Simulation summary

We ran mTASK on a (010)-oriented Cd3Se2Te surface (space group Cc) (d_slab = 7.6 Å) and found that its VBM depth below vacuum is 5.70 eV.
When the (100) surface of alpha-cristobalite GeO2 (space group P41212) (7.5 Å film) is calculated with r2SCAN meta-GGA, the VBM depth below vacuum is 7.85 eV.
We ran r2SCAN+SOC on the (110) surface of K2NaIrH6 (space group Fm-3m) (5.7 Å film) and found that its VBM depth below vacuum is 3.69 eV.
We ran HLE17 on a (100)-oriented Ga2BN3 surface (space group Imm2) (d_slab = 7.4 Å) and found that its VBM depth below vacuum is 6.51 eV.
When a (001)-oriented KTlCl4 surface (space group I4_1/a) (d_slab = 15.1 Å) is calculated with mBEEF, the VBM depth below vacuum is 8.30 eV.
When the (001) surface of lithium cadmium borate (LiCdBO3) (space group P-1) (d_slab = 11.0 Å) is calculated with BEEF-vdW, the VBM depth below vacuum is 6.18 eV.
When a (100)-oriented ordered Cd0.5Zn0.5Se surface (space group Pmn2_1) (d_slab = 4.1 Å) is calculated with rev-vdW-DF2, the VBM depth below vacuum is 6.10 eV.
When a (101)-oriented BeCu2I4 surface (space group I-42m) (d_slab = 21.0 Å) is calculated with WC, the VBM depth below vacuum is 5.29 eV.
When a (010)-oriented AlBN2 surface (space group Pc) (d_slab = 11.3 Å) is calculated with DFT-LDA, the VBM depth below vacuum is 5.30 eV.
We ran r2SCAN+D3(BJ)-ATM on the (10-10) surface of Sc2Zn2O5 (space group P-3m1) (8.3 Å film) and found that its VBM depth below vacuum is 6.11 eV.
When the (100) surface of sodium zinc arsenate (NaZnAsO4) (space group I-4) (d_slab = 5.1 Å) is calculated with DFT (PBEsol), the VBM depth below vacuum is 6.00 eV.
We ran DFT-LDA on the (010) surface of Bi2S2Se (space group Immm) (13.8 Å film) and found that its VBM depth below vacuum is 5.46 eV.